Simulation summary

formula  space group  case  theory  remark  result
amorphous ternary oxide containing indium and zinc in a mole ratio of 2 to 1  -  H atom (of a hydroxyl; nearest O at 0.974 and 1.84 Å; its O has Zn at 1.91 Å (which has 4 O), In at 2.29 Å (6 O)) at an O vacancy holding two H (charge +2; as one H on metal and a hydroxyl; the missing O was bonded to 4 In; nearest metals In at 2.1 Å, In at 2.3 Å, In at 2.3 Å, In at 2.7 Å and Zn at 3.7 Å)  LAK on r2SCAN geometries  such values missed their lab check, which had only other elements; a learned potential made the glass  ²H NMR quadrupolar coupling parameter C_Q 0.260 MHz; asymmetry parameter of the nuclear quadrupole interaction 0.08
4H-SiC  P63mc  As on Si's site next to Cl on C's site, on the hexagonal site of Si and the quasi-cubic site of C, net spin 0 μB at charge +2 and 1 μB at charge +1, in a metastable form at charge +1  HISS  -  ΔQ (+2/+1) 1.67 amu^½ Å; maximum displacement of any atom between the q = +2 and q = +1 geometries 0.29 Å
entrance-channel complex of the gas-phase AlF$_3$ + PH$_3$ → Al(PH$_2$)F$_2$ + HF protolysis  -  singlet state  ωB97M-V//ωB97X-D3(BJ)  not checked against measurements  enthalpy relative to the separated reactants at 298 K -79.0 kJ/mol
gas-phase silylation Co(Me-amd)2 + Si2H6 → Co(Me-amd)(SiH3) + SiH3N(C(CH3)(NCH3))(CH3)  -  Me-amd: N,N'-dimethylacetamidinate  ωB97M-V//ωB97X-D3(BJ)  not checked against measurements; the saddle lies below the separated products  ΔH$_{act}$ at 298 K (quartet PES, separated reactants as zero) 32.1 kJ/mol
amorphous In-Ga-Zn oxide (In:Ga:Zn = 1:3:2)  -  O atom (neighbours Ga at 1.82 Å (which has 4 O), Zn at 2.07 Å (4 O), Zn at 2.15 Å (5 O), In at 2.22 Å (5 O); 3.13 Å from the defect) at an O vacancy holding one H (charge -1; as H on metal; the missing O was bonded to 2 Ga and 2 Zn; nearest metals Ga at 1.8 Å, Zn at 2.2 Å, Ga at 2.4 Å, Zn at 3.3 Å and Ga at 3.6 Å)  r2SCAN ΔSCF  not checked against measurements; a learned potential made the glass; metals trap two of the electrons, and in HSE06 such forms are almost never as stable as charge +1; without the cell's charged background, about 0.2 eV higher per unit of positive charge  XPS chemical shift ΔE$_b$ of the O 1s level relative to its mean in the defect-free film -0.91 eV
hydroxylated wurtzite ZnO(0001), with 5.6 bridging OH per nm²  -  C atom (in C2H5OZn; bonded to 2 H, O and C) of the adsorbed product of the step O-ZnEt* + H2O2 → O-Zn(OEt)* + H2O (earlier: ZnEt2 binds at O-H and loses Et as C2H6), coverage 0.92 per nm²  HSE06 ΔSCF on r2SCAN+rVV10 geometries  not checked against measurements; the slab has an unscreened polarization field; the product may have lower forms  C 1s CLS referenced to C bonded to 3 H and C in the free ZnEt2 molecule -1.01 eV
thermal ALD of Mo on Mo(111) from MoO2(acac)2, then HCOOH  -  doses: 10 Pa for 2 s then 100 Pa for 10 s, with 5 s purges, acac: acetylacetonate  a mean-field microkinetic model on rev-vdW-DF2 (worse than guessing on published processes)  this model missed its lab check; the precursor already loosens a ligand as it lands; the model has no sink for the precursor's carbon, so any that stays limits growth; a real surface may go on oxidising; no growth of Mo, with solid MoO2 favoured; that may be false, as this functional puts deposition too far uphill  net Mo GPC at 300 °C 0.017 atoms/nm²; net Mo GPC at 400 °C 0.00 atoms/nm²
aqueous ligand substitution [Ta(C$_2$H$_3$O$_2$)(OH)$_5$]⁻ + C$_2$H$_4$O$_2$ → [TaO(C$_2$H$_3$O$_2$)$_2$(OH)$_2$(H$_2$O)]⁻ + H$_2$O  -  ligand, in any protonation state: acetate  ωB97M-V/SMD//B3LYP-D4 with no outer waters  not checked against measurements, and ωB97M-V/SMD's mean absolute error on binding constants is 9.3 log units  logarithm of the equilibrium constant (log_10 K) at 25 °C 2.1; standard-state reaction Gibbs free energy (25 °C) -12.0 kJ/mol
polar Pca2₁ HfO$_2$ with cation-site fractions of 6.25% Y and 3.12% W  -  fully relaxed, single Hf$_{29}$Y$_2$WO$_{64}$ SQS  r2SCAN+rVV10  -  unit-cell volume per cation site 33.38 Å3; average anion off-centring along the polar direction, relative to the fluorite sites 0.284 Å
ordered Hf$_{0.5}$Zr$_{0.5}$O$_2$  Pc, #7  W-Y pair (W$_\text{Hf}$–Y$_\text{Hf}$), alloy with ordered site occupancies, energetically preferred defect structure taken separately for each charge  DD-r2SCAN  the supercell may bias an open shell's anisotropy; not checked against measurements  dE_f/dε_∥ ((001) biaxial strain, tension positive, charge state -1, E$_F$ = E$_{VBM}$) -88 meV/%; first derivative of the defect formation energy with respect to tensile strain, [100] uniaxial stress, q = -1, Fermi level pinned at the top of the valence band 6 meV/%
a-Ga$_2$O$_3$  -  O atom (bonded to 3 Ga; 3.08 Å from the defect) at an O vacancy (charge +2; the missing O was bonded to 3 Ga; nearest metals Ga at 1.7 Å, Ga at 2.0 Å, Ga at 2.8 Å, Ga at 3.3 Å and Ga at 3.3 Å)  DFT-r2SCAN  such values missed their lab check; a learned potential made the glass; includes a lasting rearrangement of the glass  C_Q (e²qQ/h) of ¹⁷O 6.25 MHz; asymmetry parameter of the nuclear quadrupole interaction 0.51
the aqueous cleavage of the Si-N bond of Si(OPO(OH)2)(OH)2-NHSiH3 (a cluster model of nitride in phosphoric acid) by two HF  -  3 further explicit waters, etchant at 1 mol/L, its parts already together, associative path  LC-ωPBE-D3(BJ)/SMD//B3LYP-D4  this method missed its lab check; the change with temperature is unreliable; ωB97M-V's Si-N barriers are far below those from measured etch rates  log10 of the Eyring rate constant per bond (s⁻¹) at 80 °C and 1 M preassociated etchant 7.1
α-cristobalite SiO$_2$(101) terminated by 4.9 non-geminal single silanol groups per nm²  -  reaction O-Hf(NEt2)3* + H → O-Hf(NEt2)2* + HNEt2 (ligand's removal by a hydrogen atom; following O-H* + Hf(NEt2)4 → O-Hf(NEt2)3* + HNEt2; the grafted Hf is bonded to one O and one OH of the surface), lateral cell area of 1.63 nm²  r2SCAN+rVV10  not checked against measurements; the surface has already gained unpaired spins  E$_{ads}$ of the unreacted molecule (negative = bound) -0.56 eV
sinoite (Si$_2$N$_2$O)  -  N-N pair (N$_\text{O}$–N$_\text{O}$), charge state +2  DFT-r2SCAN  such values missed their lab check; the frozen core may make Si's shifts 10 to 20% too large  Si 2p ΔBE (initial state, defective minus perfect crystal, 2-atom average at 2.0 Å from the defect center) 1.75 eV; Si 2p ΔBE (initial state, defective minus perfect crystal, 2-atom average at 2.7 Å from the defect center) 1.69 eV
GaAs  F-43m, #216  ordered alloy with Bi on 1 of 8 As sites, cell formula Ga$_8$As$_7$Bi, SG F-43m, charge 0, shear plane (111), shear direction [11-2], other σ$_{ij}$ = 0  DFT-r2SCAN  -  Cauchy shear stress at 21% shear strain 4.80 GPa; Cauchy shear stress at 24.5% shear strain 5.05 GPa; Cauchy shear stress at 28% shear strain 5.16 GPa; Cauchy shear stress at 31.5% shear strain 5.14 GPa; Cauchy shear stress at 35% shear strain 5.09 GPa; Cauchy shear stress at 38.5% shear strain 5.05 GPa
bixbyite In$_2$O$_3$  Ia-3, #206  Zr-O pair (Zr$_\text{In}$–O$_\text{i}$), C1 geometry, q = -1  RPBE at r2SCAN's lattice  -  length of the O–Zr bond at the defect center in a supercell of 80 lattice sites with single-k-point sampling 2.013 Å